Relaxed structures from a DFT study of these cases:
- C on O's site with added H near the interface of amorphous SiO2 on amorphous InGaZnO4
- C on O's site near the interface of amorphous SiO2 on amorphous InGaZnO4

They can include metastable forms and reference structures, such as a clean host or a free molecule. Learned potentials proposed many of the starting structures, and made any amorphous part.

A periodic cell (CGa20HIn20O149Si35Zn20, net moment 1 μB), relaxed in r2SCAN:
246
Lattice="11 0 0 0 11 0 0 0 26.3236" pbc="T T T"
O 7.488 9.84 0.045
Si 9.188 9.994 0.1
O 6.672 1.849 0.395
O 1.429 7.503 0.423
O 9.513 0.483 0.479
O 4.616 3.696 0.528
Zn 0.408 5.761 0.554
H 7.358 7.369 0.592
Ga 6.26 0.105 0.727
Zn 8.778 2.167 0.673
O 2.126 2.54 0.765
In 5.284 5.723 0.817
O 2.044 10.445 0.794
O 9.489 6.015 0.936
O 9.927 9.008 1.196
C 6.554 7.432 1.336
Ga 0.858 8.727 1.887
Zn 2.94 3.89 2.04
In 1.94 0.995 2.243
O 9.016 3.267 2.232
O 1.025 4.783 2.203
In 8.85 7.462 2.187
O 6.247 10.707 2.502
O 4.3 5.329 2.668
Zn 5.928 8.75 2.67
O 2.475 8.213 2.813
Ga 10.688 3.617 2.88
O 10.8 7.448 3.145
O 6.022 2.788 3.213
O 0.783 10.206 3.193
O 3.536 10.918 3.209
O 0.413 1.993 3.252
O 3.146 2.566 3.48
Zn 7.884 2.49 3.562
Zn 3.692 6.966 3.646
Ga 5.6 4.491 3.772
O 8.146 8.573 3.839
Zn 0.823 5.944 3.95
In 5.042 1.093 3.974
O 7.081 5.615 3.966
Ga 2.446 9.671 3.956
Zn 7.555 10.388 4.039
O 5.183 8.086 4.307
O 8.666 0.888 4.369
O 10.422 4.521 4.537
In 10.781 0.639 4.717
O 2.47 6.16 4.935
In 10.003 8.26 4.933
Zn 6.855 7.309 5.095
Ga 2.674 2.276 5.234
O 6.132 10.82 5.284
O 1.816 0.686 5.449
In 8.48 4.92 5.433
O 4.846 4.617 5.454
O 7.364 3.151 5.607
O 2.76 9.062 5.652
O 4.384 1.931 5.929
O 8.68 6.937 5.937
O 10.679 9.899 5.88
Zn 5.004 9.294 5.963
O 0.276 7.027 6.116
O 1.97 3.625 6.342
Ga 3.249 5.048 6.287
O 10.231 1.901 6.381
Zn 10.977 3.691 6.383
In 8.082 1.321 6.477
Ga 1.992 7.582 6.484
Ga 5.69 3.5 6.733
O 6.257 7.942 6.981
In 2.039 10.537 7.211
O 9.541 4.776 7.335
O 3.13 6.462 7.434
Ga 10.068 6.645 7.526
O 8.228 10.505 7.474
O 6.224 1.825 7.649
O 6.674 4.918 7.649
O 4.288 10.154 7.596
Ga 4.585 0.968 7.666
Zn 10.098 9.869 7.752
O 4.105 3.955 7.924
Ga 7.563 8.846 7.919
O 1.636 8.659 8.13
O 2.826 1.306 8.208
O 9.268 8.143 8.313
Zn 10.474 1.711 8.412
Ga 2.484 3.084 8.442
Zn 5.678 6.593 8.375
O 0.411 0.037 8.517
O 8.579 2.239 8.506
Ga 8.016 4.043 8.631
O 0.645 3.296 8.786
O 0.423 6.189 8.788
In 2.325 7.016 9.384
Ga 6.861 1.472 9.455
O 4.395 7.652 9.504
O 6.878 9.103 9.621
O 5.079 0.726 9.713
Ga 10.816 4.712 9.667
In 4.793 9.631 9.751
O 6.684 3.311 9.944
Zn 4.903 4.141 9.864
O 8.979 4.952 9.941
Zn 0.98 9.7 9.992
O 3.194 3.078 10.255
O 6.267 6.07 10.434
O 3.471 5.604 10.579
O 2.875 10.144 10.745
O 10.327 10.345 10.841
O 7.712 0.706 10.899
In 3.163 1.157 10.941
In 8.392 9.617 10.937
O 1.396 8.044 11.077
Ga 7.929 5.865 11.224
O 0.551 5.011 11.337
Ga 4.775 6.754 11.322
O 9.786 2.561 11.408
Zn 2.38 4.295 11.52
O 8.951 7.333 11.664
Ga 10.574 0.925 11.795
In 7.759 2.692 11.834
O 1.278 1.62 11.931
O 4.769 8.519 12.039
O 5.717 2.535 12.347
In 0.147 6.942 12.337
Zn 10.595 3.869 12.613
O 7.611 4.678 12.601
In 2.694 8.969 12.715
O 7.58 9.48 12.854
O 3.601 1.131 13.031
O 4.555 5.737 13.078
O 9.92 0.092 13.381
O 2.178 6.894 13.381
Si 5.101 1.554 13.521
O 2.438 4.186 13.453
Ga 5.747 9.217 13.526
O 5.922 0.15 13.63
O 10.229 5.537 13.636
Zn 8.508 7.901 13.572
Zn 7.902 0.231 13.688
O 10.406 8.426 13.678
O 1.362 10.208 13.748
In 5.939 4.236 13.887
Si 3.096 5.644 13.886
In 1.892 2.03 13.963
O 8.206 2.124 13.998
O 10.851 2.71 14.137
Si 10.825 9.926 14.122
O 6.598 7.76 14.396
O 4.045 9.239 14.487
O 5.082 2.544 14.773
Si 9.454 2.575 14.96
Si 9.735 5.482 15.173
O 8.622 6.674 15.386
O 9.069 4.054 15.516
O 6.338 5.299 15.538
O 3.383 5.667 15.479
Si 6.965 6.739 15.613
O 10.341 10.063 15.682
O 2.077 2.025 15.947
O 10.997 5.722 16.135
Si 4.012 9.711 16.055
O 9.693 1.58 16.207
O 5.335 10.624 16.226
O 7.862 10.79 16.427
O 2.698 10.526 16.502
Si 9.467 0.036 16.627
O 4.352 3.751 17.048
Si 3.542 5.124 17
O 6.617 7.406 17.04
Si 2.427 1.018 17.125
O 4.191 8.476 17.067
Si 6.471 0.204 17.192
O 6.279 1.801 17.363
O 2.043 4.943 17.617
Si 0.538 5.532 17.632
Si 4.928 2.535 17.911
Si 5.214 7.505 17.852
O 3.752 1.425 17.991
O 4.396 6.124 17.954
O 1.219 0.968 18.205
O 9.875 10.79 18.162
O 0.556 7.021 18.277
O 10.533 4.587 18.497
O 6.404 10.53 18.661
Si 10.867 0.74 19.032
O 10.014 2.099 19.283
O 5.678 8.077 19.304
O 5.335 3.099 19.387
O 2.584 8.151 19.603
Si 1.15 7.402 19.715
Si 10.276 3.61 19.761
Si 5.847 9.605 19.851
O 3.056 3.949 20.349
O 0.217 0.047 20.443
O 4.349 9.982 20.367
O 0.147 8.401 20.499
Si 4.637 3.848 20.618
O 1.36 6.04 20.552
O 0.588 3.537 20.685
O 9.064 4.158 20.722
O 5.137 5.378 20.825
Si 3.304 8.864 20.878
Si 1.75 4.563 21.049
O 6.797 9.772 21.14
Si 0.562 9.745 21.319
O 2.139 9.629 21.701
O 3.996 7.681 21.765
O 4.895 3.038 21.992
Si 4.951 6.41 22.051
Si 8.774 3.978 22.306
O 6.448 6.919 22.352
O 7.471 3.07 22.536
O 1.931 4.668 22.642
O 6.05 0.836 22.688
O 10.759 9.821 22.699
Si 6.711 10.364 22.66
Si 6.042 2.416 22.936
O 8.847 8.017 22.868
O 10.097 3.403 23.028
O 8.488 5.406 23.117
O 8.255 10.569 23.14
Si 7.768 6.888 23.238
O 4.342 5.583 23.339
Si 9.386 9.457 23.423
O 5.91 9.369 23.621
Si 2.869 5.088 23.868
O 5.68 2.756 24.479
Si 10.53 3.415 24.598
O 2.248 6.41 24.595
O 0.716 2.352 24.844
O 2.899 3.773 24.831
O 7.404 6.97 24.829
O 2.762 9.139 25.028
O 9.686 9.394 25.002
O 2.964 0.975 25.15
O 10.859 4.925 25.149
O 9.121 3.135 25.375
In 5.885 8.531 25.434
Si 2.219 2.415 25.471
In 8.645 5.248 25.578
Si 2.623 7.614 25.617
Si 3.095 10.508 25.889
Si 5.905 3.14 26.033
O 4.191 7.274 26.059
O 6.823 4.493 26.172
O 4.726 10.32 26.277

A periodic cell (CGa20HIn20O149Si35Zn20, charge -1), relaxed in r2SCAN:
246
Lattice="11 0 0 0 11 0 0 0 26.3236" pbc="T T T"
O 7.564 10.034 0.037
Si 9.237 10.06 0.126
O 6.702 1.903 0.42
O 1.352 7.521 0.417
O 9.723 0.514 0.511
H 7.353 7.618 0.458
Zn 8.825 2.133 0.64
O 4.629 3.733 0.567
Zn 0.411 5.751 0.562
Ga 6.265 0.165 0.727
O 2.112 2.545 0.76
O 2.043 10.487 0.792
In 5.376 5.784 0.871
O 9.527 5.943 1.021
C 6.572 7.546 1.227
O 9.864 8.996 1.228
Ga 0.725 8.671 1.92
Zn 2.999 3.882 1.998
In 1.907 0.994 2.231
O 9.04 3.226 2.224
O 1.052 4.774 2.214
In 8.686 7.412 2.156
O 6.211 10.779 2.511
Zn 5.841 8.798 2.562
O 4.313 5.348 2.688
O 2.373 8.173 2.833
Ga 10.695 3.626 2.877
O 10.71 7.417 3.147
O 6.021 2.805 3.235
O 0.728 10.198 3.196
O 3.492 10.904 3.235
O 0.449 2.022 3.314
Zn 7.877 2.474 3.529
O 3.17 2.557 3.466
Zn 3.669 6.975 3.627
Ga 5.593 4.504 3.788
Zn 0.816 5.961 3.907
O 8.117 8.568 3.886
Ga 2.392 9.65 3.941
In 5.014 1.102 3.954
O 7.072 5.621 4.002
Zn 7.513 10.372 4.009
O 5.152 8.133 4.247
O 8.641 0.872 4.353
O 10.403 4.528 4.538
In 10.751 0.623 4.709
O 2.448 6.168 4.938
In 9.967 8.247 4.926
Zn 6.834 7.34 5.05
Ga 2.642 2.269 5.204
O 6.126 10.856 5.296
In 8.464 4.92 5.442
O 1.778 0.692 5.468
O 4.826 4.618 5.468
O 7.343 3.151 5.634
O 2.725 9.062 5.648
O 4.35 1.929 5.931
Zn 4.985 9.312 5.917
O 10.647 9.887 5.887
O 8.663 6.93 5.986
O 0.255 7.037 6.133
O 1.948 3.612 6.334
Zn 10.952 3.676 6.343
Ga 3.218 5.038 6.274
In 8.03 1.29 6.448
O 10.189 1.892 6.371
Ga 1.977 7.572 6.474
Ga 5.671 3.491 6.732
O 6.224 7.938 6.949
In 2.012 10.528 7.204
O 9.527 4.755 7.352
O 3.112 6.448 7.433
Ga 10.039 6.645 7.526
O 8.188 10.5 7.498
Ga 4.564 0.956 7.64
O 4.274 10.142 7.577
O 6.195 1.816 7.655
O 6.643 4.906 7.674
Zn 10.064 9.87 7.75
O 4.083 3.944 7.933
Ga 7.539 8.82 7.895
O 1.639 8.653 8.15
O 2.818 1.281 8.237
Zn 5.636 6.574 8.332
O 9.246 8.144 8.343
Zn 10.453 1.704 8.381
Ga 2.473 3.064 8.445
O 0.389 0.029 8.515
O 8.555 2.212 8.504
Ga 8.004 4.019 8.621
O 0.639 3.274 8.795
O 0.394 6.187 8.8
Ga 6.86 1.438 9.447
In 2.31 6.992 9.38
O 4.389 7.622 9.497
O 6.854 9.06 9.604
O 5.08 0.692 9.72
Ga 10.801 4.693 9.655
In 4.776 9.607 9.713
O 6.677 3.279 9.949
Zn 4.902 4.126 9.853
O 8.965 4.907 9.954
Zn 0.979 9.667 9.971
O 3.196 3.058 10.264
O 6.249 6.028 10.449
O 3.449 5.591 10.587
O 2.872 10.113 10.742
O 10.326 10.296 10.835
O 7.715 0.67 10.902
In 3.172 1.128 10.925
In 8.39 9.564 10.891
O 1.395 8.016 11.086
Ga 7.915 5.832 11.224
O 0.541 4.978 11.332
Ga 4.764 6.728 11.319
O 9.788 2.523 11.408
Zn 2.373 4.27 11.521
O 8.948 7.295 11.656
Ga 10.576 0.883 11.773
In 7.76 2.676 11.814
O 1.281 1.574 11.925
O 4.756 8.48 12.051
In 0.145 6.905 12.332
O 5.728 2.503 12.357
Zn 10.597 3.831 12.61
O 7.613 4.65 12.611
In 2.692 8.938 12.712
O 7.566 9.441 12.811
O 3.608 1.1 13.026
O 4.551 5.701 13.084
O 9.924 0.058 13.366
O 2.174 6.863 13.392
Si 5.106 1.522 13.526
O 2.43 4.157 13.457
Ga 5.749 9.187 13.521
O 5.927 0.118 13.641
Zn 7.905 0.211 13.588
O 10.232 5.499 13.637
Zn 8.503 7.876 13.556
O 10.399 8.39 13.669
O 1.36 10.168 13.758
In 5.939 4.205 13.889
Si 3.093 5.611 13.893
In 1.893 1.992 13.952
O 8.21 2.088 13.986
O 10.855 2.672 14.137
Si 10.818 9.89 14.114
O 6.622 7.747 14.408
O 4.06 9.216 14.498
O 5.081 2.513 14.778
Si 9.454 2.531 14.954
Si 9.74 5.44 15.174
O 8.632 6.634 15.398
O 9.072 4.011 15.513
O 6.336 5.28 15.536
O 3.385 5.636 15.487
Si 6.977 6.714 15.621
O 10.32 10.02 15.67
O 2.098 1.996 15.936
O 0.006 5.676 16.134
Si 4.03 9.685 16.065
O 9.691 1.535 16.201
O 5.346 10.599 16.262
O 2.713 10.498 16.504
O 7.863 10.748 16.493
Si 9.467 10.993 16.634
Si 3.553 5.105 17.012
Si 2.447 0.994 17.118
O 4.361 3.73 17.059
O 6.63 7.379 17.05
O 4.201 8.445 17.075
Si 6.474 0.18 17.24
O 6.288 1.782 17.393
O 2.054 4.935 17.631
Si 0.538 5.497 17.636
Si 4.934 2.52 17.933
Si 5.229 7.485 17.866
O 3.763 1.405 17.995
O 4.413 6.101 17.965
O 1.242 0.943 18.195
O 9.919 10.733 18.155
O 0.521 6.985 18.286
O 10.545 4.531 18.486
O 6.395 10.527 18.72
Si 10.897 0.694 19.024
O 10.036 2.045 19.261
O 5.689 8.063 19.316
O 5.324 3.087 19.409
O 2.549 8.104 19.609
Si 1.107 7.37 19.729
Si 10.29 3.552 19.751
Si 5.821 9.587 19.895
O 4.3 9.948 20.348
O 0.256 0.016 20.436
O 3.069 3.985 20.377
O 0.112 8.38 20.506
O 1.3 6.01 20.569
O 0.604 3.494 20.676
Si 4.646 3.837 20.655
O 9.053 4.066 20.683
O 5.194 5.349 20.874
Si 3.28 8.816 20.88
Si 1.736 4.547 21.072
O 6.718 9.744 21.219
Si 0.549 9.715 21.334
O 4 7.647 21.749
O 2.12 9.566 21.722
O 4.882 2.993 22.011
Si 4.97 6.397 22.088
Si 8.758 3.942 22.275
O 6.444 6.939 22.41
O 7.456 3.03 22.538
O 1.909 4.656 22.662
O 10.738 9.84 22.701
O 6.014 0.801 22.779
Si 6.677 10.326 22.753
O 8.864 8.022 22.867
Si 6.028 2.392 22.976
O 10.084 3.377 23.005
O 8.503 5.398 22.982
Si 7.81 6.862 23.237
O 8.236 10.553 23.168
O 4.318 5.577 23.353
Si 9.381 9.455 23.454
O 5.918 9.327 23.742
Si 2.838 5.113 23.891
O 5.665 2.772 24.507
Si 10.515 3.425 24.576
O 2.205 6.451 24.57
O 0.705 2.368 24.825
O 7.526 6.902 24.828
O 2.878 3.805 24.861
O 9.716 9.42 25.025
O 2.944 0.996 25.12
O 10.851 4.932 25.128
O 2.765 9.149 25.06
O 9.112 3.143 25.361
Si 2.2 2.427 25.465
In 8.666 5.265 25.639
Si 2.583 7.62 25.646
In 5.851 8.542 25.593
Si 3.088 10.541 25.892
Si 5.908 3.176 26.058
O 4.099 7.229 26.138
O 6.832 4.509 26.174
O 4.713 10.401 26.297

A periodic cell (CGa20HIn20O149Si35Zn20, charge +3), relaxed in r2SCAN:
246
Lattice="11 0 0 0 11 0 0 0 26.3236" pbc="T T T"
O 4.762 10.148 0.02
O 7.475 9.57 0.073
O 6.769 1.702 0.185
Si 9.146 9.797 0.227
O 4.689 3.449 0.492
Zn 0.409 5.747 0.531
O 1.636 7.369 0.55
Ga 6.326 0.002 0.651
Zn 8.753 2.03 0.666
O 2.108 2.384 0.684
O 2.312 10.36 0.816
In 5.275 5.488 0.855
O 9.525 5.866 1.008
O 9.178 0.186 1.094
O 9.964 8.69 1.102
H 6.433 8.573 1.826
Zn 2.537 3.846 1.876
Zn 3.778 9.334 1.94
O 6.712 6.568 1.99
Ga 0.66 8.535 2.047
In 1.847 0.922 2.198
O 8.877 3.153 2.24
O 0.836 4.7 2.231
In 8.798 7.139 2.399
O 4.721 7.693 2.359
O 6.405 10.801 2.429
O 3.995 5.025 2.522
C 6.107 7.773 2.5
Ga 10.52 3.537 2.923
Zn 8.322 10.733 2.873
O 2.313 8.325 2.974
O 0.675 10.241 3.103
O 0.358 1.932 3.245
O 10.81 7.314 3.249
O 3.483 10.825 3.229
O 5.853 2.423 3.28
Zn 3.368 6.72 3.391
O 8.59 8.989 3.546
Zn 7.725 2.576 3.63
O 2.995 2.664 3.581
Ga 4.605 3.653 3.657
In 5.299 0.534 4.076
Zn 0.65 5.767 4.124
Zn 6.753 8.488 4.246
Ga 2.196 9.8 4.219
O 8.568 0.908 4.401
O 10.264 4.379 4.599
O 8.271 6.749 4.645
In 10.688 0.562 4.709
O 2.441 6.031 4.919
In 9.848 8.159 5.026
O 5.977 9.951 5.212
Ga 2.698 2.043 5.33
O 4.804 4.422 5.336
O 1.827 0.421 5.38
O 7.372 3.165 5.558
In 8.258 5.041 5.683
O 2.883 8.876 5.679
O 4.437 1.586 5.816
O 10.847 9.753 5.8
O 0.193 6.826 6.072
O 1.972 3.477 6.349
Ga 3.272 4.922 6.298
O 10.313 1.766 6.438
Zn 10.922 3.608 6.354
Ga 1.949 7.423 6.428
Zn 4.829 8.941 6.375
In 8.182 1.343 6.512
Ga 5.734 3.444 6.7
O 6.257 7.827 7.114
O 9.554 4.823 7.319
In 2.041 10.379 7.318
O 3.089 6.342 7.426
O 8.316 10.478 7.416
O 6.786 4.877 7.523
O 6.244 1.737 7.579
Ga 4.57 0.894 7.719
Ga 10.313 6.52 7.705
O 9.208 7.985 7.707
Zn 10.159 9.765 7.652
O 4.196 10.08 7.803
O 4.154 3.828 7.852
Ga 7.526 8.892 7.887
O 2.772 1.283 8.002
O 1.5 8.461 8.016
Ga 2.436 3.022 8.405
Zn 10.479 1.593 8.514
O 8.598 2.253 8.506
Zn 5.805 6.631 8.554
O 0.407 10.893 8.573
Ga 8.025 4.044 8.691
O 0.595 3.213 8.802
O 0.519 6.037 8.953
In 2.369 7.02 9.41
Ga 6.822 1.518 9.453
O 4.382 7.685 9.569
O 6.971 9.172 9.635
O 5.044 0.773 9.7
Ga 10.832 4.552 9.841
O 6.647 3.356 9.895
Zn 4.84 4.092 9.866
O 9.01 4.998 9.937
In 4.845 9.647 9.944
O 3.128 3.046 10.197
Zn 0.943 9.779 10.207
O 6.34 6.162 10.441
O 3.558 5.552 10.573
O 2.875 10.197 10.83
O 7.668 0.781 10.887
O 10.305 10.514 10.921
In 3.162 1.202 11.083
O 1.407 8.07 11.071
In 8.38 9.762 11.067
Ga 7.986 5.911 11.267
O 9.789 2.654 11.441
O 0.589 5.003 11.443
Ga 4.811 6.757 11.37
Zn 2.418 4.292 11.552
O 8.996 7.391 11.675
In 7.75 2.677 11.915
Ga 10.592 1.043 11.956
O 1.298 1.734 12.024
O 4.834 8.58 12.046
O 5.686 2.56 12.326
In 0.184 6.985 12.387
O 7.621 4.691 12.592
Zn 10.563 3.945 12.728
In 2.736 9.007 12.804
O 7.641 9.56 12.98
O 3.61 1.171 13.132
O 4.606 5.795 13.086
O 2.228 6.934 13.37
O 9.926 0.153 13.484
O 2.512 4.23 13.479
Si 5.131 1.599 13.554
Zn 8.555 7.934 13.616
Ga 5.792 9.256 13.585
O 5.951 0.199 13.658
O 10.211 5.622 13.682
O 10.446 8.483 13.705
O 1.382 10.265 13.754
In 5.987 4.295 13.942
Si 3.15 5.694 13.91
Zn 7.911 0.249 14.029
In 1.926 2.131 14.071
O 8.225 2.184 14.069
O 10.86 2.75 14.188
Si 10.859 9.977 14.183
O 6.616 7.739 14.356
O 4.087 9.257 14.523
O 5.161 2.597 14.793
Si 9.474 2.641 15.042
Si 9.761 5.566 15.241
O 8.648 6.757 15.442
O 3.447 5.734 15.489
O 9.111 4.128 15.578
O 6.396 5.336 15.591
Si 6.987 6.793 15.637
O 10.409 10.106 15.75
O 2.086 2.122 16.043
Si 4.039 9.748 16.098
O 0.047 5.822 16.156
O 5.4 10.611 16.249
O 9.732 1.632 16.269
O 7.913 10.848 16.392
O 2.747 10.617 16.487
Si 9.526 0.083 16.688
O 4.378 3.776 17.016
Si 3.588 5.161 17.011
O 6.602 7.521 17.015
O 4.158 8.518 17.123
Si 6.516 0.226 17.22
Si 2.463 1.076 17.184
O 6.312 1.82 17.373
O 2.088 5.003 17.612
Si 0.591 5.604 17.654
Si 4.972 2.589 17.911
Si 5.221 7.551 17.868
O 3.797 1.478 18.037
O 4.458 6.143 17.966
O 9.887 10.838 18.228
O 1.256 0.965 18.254
O 0.613 7.076 18.329
O 10.589 4.635 18.488
O 6.485 10.541 18.682
Si 10.901 0.785 19.092
O 10.057 2.153 19.306
O 5.401 3.226 19.348
O 5.712 8.09 19.318
O 2.641 8.142 19.689
Si 10.361 3.663 19.759
Si 1.171 7.458 19.781
Si 5.908 9.609 19.866
O 3.164 4.237 20.302
O 4.419 10 20.402
O 0.258 0.129 20.519
O 0.185 8.499 20.529
O 0.708 3.56 20.638
Si 4.728 3.994 20.577
O 9.178 4.249 20.736
O 1.286 6.115 20.669
O 5.361 5.466 20.88
Si 3.37 8.891 20.933
Si 1.804 4.644 21.046
O 6.87 9.701 21.159
Si 0.628 9.817 21.368
O 2.206 9.674 21.749
O 4.083 7.721 21.84
O 4.89 3.109 21.923
Si 5.054 6.458 22.111
Si 8.83 4.031 22.292
O 6.142 0.909 22.435
O 7.477 3.197 22.484
O 1.993 4.625 22.648
O 6.498 7.032 22.583
Si 6.764 10.436 22.607
Si 6.069 2.461 22.798
O 10.838 9.881 22.767
O 10.099 3.366 23.038
O 8.929 8.096 23.125
O 8.295 10.643 23.126
O 8.594 5.444 23.164
O 4.411 5.564 23.345
Si 7.885 6.904 23.369
Si 9.456 9.6 23.497
O 5.888 9.628 23.689
Si 2.962 5.002 23.851
O 5.689 2.674 24.361
Si 10.579 3.331 24.583
O 2.339 6.261 24.691
O 0.78 2.262 24.755
O 2.988 3.665 24.799
O 7.499 6.917 24.974
O 2.853 8.989 25.029
O 3.023 0.862 25.054
O 9.777 9.79 25.081
O 10.881 4.835 25.169
In 5.982 8.406 25.253
Si 2.279 2.312 25.371
O 9.227 2.972 25.433
In 8.686 5.128 25.65
Si 2.763 7.469 25.665
Si 3.189 10.414 25.77
Si 5.949 3.007 25.908
O 4.393 7.154 26.028
O 6.823 4.396 26.098

A periodic cell (CGa20HIn20O149Si35Zn20, charge +3), relaxed in r2SCAN:
246
Lattice="11 0 0 0 11 0 0 0 26.3236" pbc="T T T"
Si 9.354 10.031 0.106
O 7.713 9.999 0.217
O 4.619 10.294 0.225
O 6.761 1.77 0.322
Zn 0.429 5.702 0.409
O 4.555 3.353 0.494
O 9.844 0.539 0.552
Zn 8.721 2.143 0.612
O 1.825 2.325 0.602
O 1.578 7.363 0.55
Ga 6.263 0.074 0.717
O 1.903 10.259 0.719
In 5.059 5.369 0.764
O 9.531 5.993 0.892
O 10.157 9.029 1.124
C 6.457 7.967 1.194
In 0.699 0.759 1.513
O 6.758 6.824 1.595
Ga 1.075 8.698 1.881
H 6.648 8.761 1.935
O 8.873 3.348 2.117
Zn 2.219 3.371 2.124
In 9.15 7.465 2.149
O 0.853 4.783 2.156
O 6.13 10.79 2.512
Zn 4.506 9.604 2.642
O 4.428 5.595 2.689
O 2.767 8.626 2.822
Ga 10.468 3.723 2.888
O 0.408 2.119 3.076
O 0.641 10.312 3.123
O 5.85 2.83 3.183
O 0.046 7.537 3.181
O 3.581 0.163 3.411
Zn 7.732 2.76 3.529
O 8.312 8.761 3.516
Ga 4.706 4.131 3.744
Zn 3.678 7.113 3.727
Zn 7.687 10.511 3.734
O 3.092 3.206 3.765
Zn 0.818 5.881 3.977
In 5.252 1.085 4.147
O 8.636 1.114 4.143
Ga 2.234 10.159 4.103
O 5.157 8.355 4.25
O 10.387 4.534 4.566
In 10.687 0.808 4.657
Zn 6.84 7.663 4.703
O 8.408 6.667 4.817
O 2.46 6.218 4.941
In 9.935 8.277 4.912
Ga 2.676 2.283 5.314
O 6.504 10.873 5.335
O 1.729 0.721 5.394
O 7.334 3.22 5.498
O 4.917 4.77 5.47
O 2.346 9.159 5.613
O 10.066 10.109 5.748
In 8.415 4.929 5.801
O 4.409 1.981 5.894
Zn 5.24 9.365 5.99
O 0.159 7.092 6.132
O 10.179 2.02 6.31
Ga 3.287 5.105 6.345
In 8.05 1.282 6.35
O 2.015 3.655 6.425
Zn 0.035 3.783 6.386
Ga 1.914 7.618 6.476
Ga 5.706 3.553 6.744
O 6.45 7.996 6.93
In 2.129 10.546 7.288
O 9.733 4.968 7.376
O 3.018 6.514 7.44
O 4.274 10.202 7.37
O 6.275 1.901 7.564
O 6.87 4.936 7.597
Zn 10.054 10.033 7.714
Ga 4.695 0.945 7.761
Ga 10.316 6.726 7.761
O 4.183 4.035 7.936
O 9.278 8.22 7.939
O 8.072 10.765 7.903
Ga 7.562 8.974 8.021
O 2.92 1.352 8.174
O 1.587 8.668 8.193
O 0.436 0.107 8.415
Zn 10.528 1.789 8.358
O 8.659 2.296 8.452
Ga 2.56 3.122 8.471
Zn 5.884 6.674 8.463
O 0.709 3.329 8.802
Ga 7.974 3.987 8.814
O 0.509 6.232 9.024
Ga 7.144 1.243 9.3
In 2.448 7.072 9.446
O 4.502 7.665 9.466
O 5.303 0.568 9.573
Ga 10.859 4.668 9.766
O 7.008 8.897 9.767
O 6.715 3.155 9.938
Zn 4.986 4.068 9.975
O 9.021 4.988 9.955
In 4.957 9.568 10.043
Zn 1.024 9.66 10.014
O 3.267 3.047 10.272
O 6.304 5.966 10.448
O 3.518 5.593 10.602
O 2.958 10.147 10.73
O 10.385 10.342 10.764
O 7.801 0.6 10.902
In 3.112 1.15 11.01
In 8.489 9.55 11.123
O 1.487 8.049 11.153
Ga 7.972 5.823 11.31
O 9.757 2.55 11.381
O 0.594 4.946 11.421
Ga 4.837 6.656 11.414
Zn 2.434 4.274 11.562
O 8.976 7.313 11.705
Ga 10.562 0.918 11.772
O 1.262 1.635 11.928
In 7.717 2.54 11.861
O 4.834 8.47 12.054
O 5.673 2.465 12.333
In 0.242 6.888 12.401
Zn 10.53 3.833 12.642
O 7.624 4.567 12.599
In 2.723 8.938 12.809
O 7.647 9.429 13.022
O 3.579 1.072 13.068
O 4.619 5.664 13.105
O 9.916 0.039 13.324
O 2.247 6.839 13.411
Si 5.094 1.484 13.531
O 2.498 4.133 13.483
O 5.918 0.08 13.603
O 10.19 5.521 13.632
Ga 5.792 9.143 13.611
Zn 8.579 7.824 13.673
O 10.479 8.401 13.667
O 1.385 10.236 13.746
Zn 7.896 0.163 13.928
Si 3.156 5.582 13.928
In 1.874 1.993 13.999
O 8.201 2.072 14.041
In 6.003 4.144 13.961
O 10.838 2.663 14.136
Si 10.847 9.918 14.106
O 6.582 7.621 14.389
O 4.075 9.166 14.523
O 5.137 2.452 14.795
Si 9.457 2.543 14.992
Si 9.756 5.45 15.192
O 8.645 6.648 15.424
O 9.086 4.026 15.533
O 3.457 5.624 15.507
O 6.404 5.203 15.604
Si 6.977 6.666 15.651
O 10.338 10.046 15.654
O 2.111 1.998 15.966
O 0.059 5.692 16.089
Si 4.028 9.647 16.102
O 9.714 1.546 16.229
O 5.372 10.535 16.256
O 7.875 10.764 16.4
O 2.72 10.486 16.498
Si 9.486 0 16.639
O 4.37 3.677 17.046
Si 3.576 5.059 17.028
O 6.614 7.372 17.049
Si 2.447 0.975 17.136
O 4.183 8.409 17.111
Si 6.492 0.135 17.235
O 6.291 1.727 17.421
O 2.066 4.902 17.614
Si 0.569 5.505 17.602
Si 4.936 2.479 17.942
Si 5.222 7.439 17.883
O 3.764 1.365 18.02
O 4.434 6.044 17.992
O 1.221 0.918 18.186
O 0.575 6.992 18.244
O 9.885 10.737 18.168
O 10.537 4.562 18.428
O 6.468 10.436 18.697
Si 10.872 0.719 19.018
O 10.008 2.075 19.223
O 5.692 7.993 19.337
O 5.314 3.088 19.407
O 2.586 8.081 19.61
Si 10.275 3.586 19.688
Si 1.118 7.394 19.695
Si 5.862 9.52 19.878
O 3.067 4.109 20.34
O 0.126 8.445 20.422
O 4.358 9.919 20.358
O 0.234 0.084 20.45
O 0.59 3.519 20.618
Si 4.63 3.872 20.62
O 9.041 4.136 20.624
O 1.234 6.06 20.599
O 5.259 5.35 20.901
Si 3.299 8.815 20.871
Si 1.7 4.586 21.026
O 6.764 9.62 21.216
Si 0.569 9.752 21.277
O 2.136 9.596 21.686
O 3.977 7.638 21.79
O 4.789 3.009 21.987
Si 4.948 6.386 22.095
Si 8.711 3.955 22.188
O 7.39 3.078 22.437
O 6.028 0.797 22.535
O 6.381 6.976 22.549
O 1.853 4.619 22.637
O 10.756 9.819 22.657
Si 6.69 10.339 22.673
Si 5.992 2.365 22.832
O 10.009 3.339 22.929
O 8.847 8.017 22.93
O 8.472 5.376 23.017
O 8.234 10.567 23.145
O 4.29 5.524 23.349
Si 7.805 6.844 23.255
Si 9.395 9.483 23.393
Si 2.831 4.982 23.838
O 5.881 9.511 23.803
O 5.676 2.6 24.414
Si 10.469 3.337 24.473
O 0.652 2.24 24.647
O 2.224 6.247 24.694
O 2.874 3.631 24.776
O 7.522 6.872 24.878
O 9.767 9.524 24.972
O 2.883 0.81 25.11
O 10.802 4.82 25.093
O 2.913 8.953 25.102
Si 2.138 2.275 25.311
O 9.075 3.048 25.305
In 5.978 8.367 25.406
In 8.591 5.153 25.604
Si 2.714 7.431 25.681
Si 3.079 10.387 25.902
Si 5.877 2.985 25.952
O 6.703 4.409 26.133
O 4.254 7.023 26.128
